AlPtNiRu [No. 216]
functional: DFT (r2SCAN)
mean atomic volume: 13.5 Å³ per atom